Calculated properties

Task: estimate the DD-RSH-CAM result for monoclinic GaAsAl₄N₂P₄ (space group Cm, monoclinic).
Answer: theoretical smallest direct gap 2.101 eV

Task: estimate the HLE16 result for orthorhombic CdZrF₆ (space group Cmme, orthorhombic) (in the unit cell of PbZrF₆).
Answer: theoretical smallest direct gap 5.798 eV